Computed values

crystal & symmetry & theory & calculated band gap E_g [eV] \\
\hline
BaZnClF3 & No. 36 & TASK & 6.55 \\
Sc2ReTc3 & No. 194 & r2SCAN & 0.00 \\